First-principles data

Ba8Rh3Ag2 (C2/m) was studied in r2SCAN, where its mean Bader basin volume (Ba) equals 39.3 Å³, its mean Bader basin volume (Rh) equals 41.8 Å³ and its mean Bader basin volume (Ag) equals 50.3 Å³.
Within r2SCAN, hexagonal Ni2PaH6 (P6/mmm) is found to have a mean Bader basin volume (Pa) of 19.9 Å³, a mean Bader basin volume (Ni) of 10.9 Å³ and a mean Bader basin volume (H) of 4.4 Å³.
Within r2SCAN+rVV10, monoclinic PuK2Se3 (C2/m) is found to have a mean Bader basin volume (K) of 21.6 Å³, a mean Bader basin volume (Pu) of 20.5 Å³ and a mean Bader basin volume (Se) of 39.7 Å³.
CsPbVS4 (P21/m) was studied in r2SCAN+rVV10, where its mean Bader basin volume (Cs) equals 38.3 Å³, its mean Bader basin volume (Pb) equals 23.9 Å³, its mean Bader basin volume (V) equals 9.5 Å³ and its mean Bader basin volume (S) equals 32.4 Å³.
Within r2SCAN, orthorhombic Al3MnNb12 (Pmmm) is found to have a mean Bader basin volume (Nb) of 17.8 Å³, a mean Bader basin volume (Mn) of 16.1 Å³ and a mean Bader basin volume (Al) of 15.6 Å³.
Within r2SCAN, tetragonal Mn9YSi2 (I4_1/amd) is found to have a mean Bader basin volume (Y) of 15.9 Å³, a mean Bader basin volume (Mn) of 14.3 Å³ and a mean Bader basin volume (Si) of 17.6 Å³.
orthorhombic PtLa3O7 (Cmcm) was studied in r2SCAN, where its mean Bader basin volume (La) equals 18.1 Å³, its mean Bader basin volume (Pt) equals 12.1 Å³ and its mean Bader basin volume (O) equals 13.4 Å³.
Within r2SCAN, cubic AlIrV2 (F-43m) is found to have a mean Bader basin volume (V) of 10.9 Å³, a mean Bader basin volume (Ir) of 27.2 Å³ and a mean Bader basin volume (Al) of 6.3 Å³.
Within r2SCAN+U, BaGdNiFeO5 (P4mm) is found to have a mean Bader basin volume (Ba) of 21.7 Å³, a mean Bader basin volume (Gd) of 13.9 Å³, a mean Bader basin volume (Ni) of 9.4 Å³, a mean Bader basin volume (Fe) of 8.7 Å³ and a mean Bader basin volume (O) of 12.6 Å³.
Within r2SCAN, orthorhombic AlCo2B2 (Cmmm) is found to have a mean Bader basin volume (Co) of 11.6 Å³, a mean Bader basin volume (Al) of 6.0 Å³ and a mean Bader basin volume (B) of 7.5 Å³.
tetragonal CuDyOSe (P4/nmm) was studied in r2SCAN, where its mean Bader basin volume (Dy) equals 14.4 Å³, its mean Bader basin volume (Cu) equals 13.1 Å³, its mean Bader basin volume (O) equals 12.0 Å³ and its mean Bader basin volume (Se) equals 25.5 Å³.
Within r2SCAN, tetragonal Sn2PdIrLa (P4/nmm) is found to have a mean Bader basin volume (La) of 22.9 Å³, a mean Bader basin volume (Ir) of 26.4 Å³, a mean Bader basin volume (Pd) of 22.1 Å³ and a mean Bader basin volume (Sn) of 20.4 Å³.
trigonal ScAgP2S6 (P-31c) was studied in r2SCAN+rVV10, where its mean Bader basin volume (Ag) equals 18.8 Å³, its mean Bader basin volume (Sc) equals 10.3 Å³, its mean Bader basin volume (P) equals 10.9 Å³ and its mean Bader basin volume (S) equals 26.9 Å³.
hexagonal NbS2 (P6_3mc) was studied in r2SCAN+rVV10, where its mean Bader basin volume (Nb) equals 12.6 Å³ and its mean Bader basin volume (S) equals 23.2 Å³.
monoclinic Ta4La6Sr5O24 (C2/c) was studied in r2SCAN, where its mean Bader basin volume (Sr) equals 16.1 Å³, its mean Bader basin volume (La) equals 18.2 Å³, its mean Bader basin volume (Ta) equals 9.0 Å³ and its mean Bader basin volume (O) equals 14.0 Å³.
Within r2SCAN, MgRh2Zn8 (C2/m) is found to have a mean Bader basin volume (Mg) of 6.2 Å³, a mean Bader basin volume (Rh) of 18.7 Å³ and a mean Bader basin volume (Zn) of 14.7 Å³.
Within r2SCAN+rVV10, ThH2Cl2 (R-3m) is found to have a mean Bader basin volume (Th) of 18.6 Å³, a mean Bader basin volume (H) of 5.8 Å³ and a mean Bader basin volume (Cl) of 29.7 Å³.
V2Pd8Zn (C2/m) was studied in r2SCAN, where its mean Bader basin volume (V) equals 10.1 Å³, its mean Bader basin volume (Pd) equals 16.1 Å³ and its mean Bader basin volume (Zn) equals 11.6 Å³.
Within r2SCAN, orthorhombic Cu2IrNi3 (Fddd) is found to have a mean Bader basin volume (Ni) of 10.6 Å³, a mean Bader basin volume (Ir) of 16.5 Å³ and a mean Bader basin volume (Cu) of 10.5 Å³.
Within r2SCAN, tetragonal Pt14NiCr (P4/mmm) is found to have a mean Bader basin volume (Cr) of 9.2 Å³, a mean Bader basin volume (Ni) of 9.9 Å³ and a mean Bader basin volume (Pt) of 15.7 Å³.
monoclinic WCs2Br4F2 (C2/m) was studied in r2SCAN+U+rVV10, where its mean Bader basin volume (Cs) equals 36.8 Å³, its mean Bader basin volume (W) equals 13.3 Å³, its mean Bader basin volume (Br) equals 36.5 Å³ and its mean Bader basin volume (F) equals 17.5 Å³.
Within r2SCAN, Y6Mg23Rh (Fm-3m) is found to have a mean Bader basin volume (Y) of 21.2 Å³, a mean Bader basin volume (Mg) of 24.6 Å³ and a mean Bader basin volume (Rh) of 37.5 Å³.
Within r2SCAN, tetragonal Cu2ScLa (P4/mmm) is found to have a mean Bader basin volume (La) of 23.9 Å³, a mean Bader basin volume (Sc) of 11.7 Å³ and a mean Bader basin volume (Cu) of 22.5 Å³.
Within r2SCAN, tetragonal Cu2NdPrO2S2 (P4mm) is found to have a mean Bader basin volume (Pr) of 17.8 Å³, a mean Bader basin volume (Nd) of 17.2 Å³, a mean Bader basin volume (Cu) of 12.7 Å³, a mean Bader basin volume (O) of 12.8 Å³ and a mean Bader basin volume (S) of 22.9 Å³.
Within r2SCAN, MnCuAu2 (I4/mmm) is found to have a mean Bader basin volume (Mn) of 10.8 Å³, a mean Bader basin volume (Cu) of 11.8 Å³ and a mean Bader basin volume (Au) of 19.7 Å³.
Within r2SCAN+rVV10, cubic Cs2NaCmBr6 (Fm-3m) is found to have a mean Bader basin volume (Cs) of 41.7 Å³, a mean Bader basin volume (Na) of 8.8 Å³, a mean Bader basin volume (Cm) of 19.5 Å³ and a mean Bader basin volume (Br) of 41.6 Å³.
orthorhombic AuNiY2 (Amm2) was studied in r2SCAN, where its mean Bader basin volume (Y) equals 16.6 Å³, its mean Bader basin volume (Ni) equals 24.8 Å³ and its mean Bader basin volume (Au) equals 30.3 Å³.
Within r2SCAN, tetragonal Bi3Pd4Sr2As (P-4m2) is found to have a mean Bader basin volume (Sr) of 20.3 Å³, a mean Bader basin volume (Pd) of 23.1 Å³, a mean Bader basin volume (Bi) of 28.4 Å³ and a mean Bader basin volume (As) of 24.5 Å³.
tetragonal Al3AuY4 (P4/mmm) was studied in r2SCAN, where its mean Bader basin volume (Y) equals 17.2 Å³, its mean Bader basin volume (Au) equals 31.1 Å³ and its mean Bader basin volume (Al) equals 29.3 Å³.
CrSnTaO6 (P-31c) was studied in r2SCAN+U, where its mean Bader basin volume (Cr) equals 8.2 Å³, its mean Bader basin volume (Sn) equals 9.8 Å³, its mean Bader basin volume (Ta) equals 8.9 Å³ and its mean Bader basin volume (O) equals 12.2 Å³.
Within r2SCAN+rVV10, monoclinic PaAcSr2Sb4 (P2/m) is found to have a mean Bader basin volume (Sr) of 21.3 Å³, a mean Bader basin volume (Ac) of 27.5 Å³, a mean Bader basin volume (Pa) of 24.5 Å³ and a mean Bader basin volume (Sb) of 47.6 Å³.
rhombohedral Y3LaTl4Te8 (R-3m) was studied in r2SCAN+rVV10, where its mean Bader basin volume (Tl) equals 32.2 Å³, its mean Bader basin volume (La) equals 23.2 Å³, its mean Bader basin volume (Y) equals 16.8 Å³ and its mean Bader basin volume (Te) equals 44.6 Å³.